DFT results

SrCoCu2O4 [P4/mmm]
functional: SevenNet-l3i5 (machine-learned potential)
remark: doubtful: the cell and its end members may not have kept one structure
alloy formation enthalpy from the P4/mmm parent compounds SrCu₃O₄ and SrCo₃O₄: -43.14 meV per atom